{"compound": "conversion of surface-bound HCOOH to surface-bound CHOH and one O adatom on Mo(321) with acac preadsorbed at an areal density of 1.8 nm⁻²", "system": "1.67 nm² cell, acac: acetylacetonate", "method": "rev-vdW-DF2", "remark": "this method missed its lab check on clean surfaces' barriers; the layer has a lower arrangement that the search missed; any barrier to entering the layer is left out", "energy of the transition state relative to the gas-phase reactant [eV]": -1.17}
{"compound": "H₂O* → OH* + H* on Ru(0001) with 3.1 Me-amd per nm²", "system": "1.59 nm² cell, Me-amd: N,N'-dimethylacetamidinate", "method": "RPBE//rev-vdW-DF2", "remark": "any barrier to entering the layer is left out", "energy of the transition state relative to the gas-phase reactant [eV]": 0.62}
{"compound": "reaction Rh(EtCp)(chd)* → Rh(chd)* + (EtCp)* on Rh(111) precovered with 1.3 (EtCp) per nm²", "system": "1.57 nm² cell, chd: 1,3-cyclohexadiene", "method": "rev-vdW-DF2", "remark": "this method missed its lab check on clean surfaces' barriers; the path may rise further; any barrier to entering the layer is left out; only an estimate, as no saddle converged", "energy of the transition state relative to the gas-phase reactant [eV]": -0.68}